First-principles data

crystal	system	functional	remark	result
amorphous-phase HfSiO4	reaction Hf-O + HCl → Hf-Cl + H-O of one molecule with one Hf-O bond, at one 2 Å bond picked for a low transition state, with the attacked Hf bonded to 6 O, and the leaving O to 1 Si and 1 Hf at an angle of 164° to the bond, in the product	r2SCAN+rVV10	a learned potential made the glass; other bonds change too; the molecule falls apart with no barrier; the attacked bond doesn't fully break	Hf(attacked)–O(leaving) distance 2.39 Å; distance between the attacked Hf and the Cl of the molecule 2.72 Å; separation between the incoming molecule's Cl and the transferred H 3.06 Å; distance between the leaving O and the transferred H 0.98 Å
amorphous-phase HfO2	reaction Hf-O + HF → Hf-F + H-O of one molecule with one Hf-O bond, at one 2.17 Å bond picked as typical, with the attacked Hf bonded to 7 O, and the leaving O to 4 Hf at angles of 101°, 106° and 130° to the bond, in the product	r2SCAN+rVV10	a learned potential made the glass; other bonds change too; the molecule splits at another bond first; the attacked bond doesn't fully break	Hf(attacked)–O(leaving) distance 2.13 Å; distance between the attacked Hf and the F of the molecule 2.07 Å; separation between the incoming molecule's F and the transferred H 2.38 Å; distance between the leaving O and the transferred H 0.98 Å